Calculated properties

rev-vdW-DF2 gives V4AlC3 MAX phase a density of states within about 0.4 eV of the Fermi level of 0.419 states/eV per atom. PET-OMat-S (machine-learned potential) gives SnGeO4 (space group R-3m) a volume of 25.1 Å³ per atom. PBE+D3(BJ) predicts that WMoS2Te2 (space group P-6m2) (+1.5% biaxial strain in the (0001) plane) has a calculated band gap of 0.00 eV. revPBE predicts that HfSn2SiO8 (space group Cmmm) has a hole mass (harmonic mean over directions) of 1.825 m_e. GGA-PBE gives CoIr3Ni2Si3 (space group P3m1) a net moment of 0.31 μB per atom. GGA-PBE predicts that TiSi3O8 (space group P2/m) has a transverse speed of sound in a polycrystal of 6.385 km/s and an elastic Debye temperature of 1024 K. PBE+U gives Eu12Rh5Sb (space group Immm) an energy of formation of -0.36 eV per atom. r²SCAN predicts that Co2NiNb2O8 (space group C2/c) has a net moment of 0.61 μB per atom.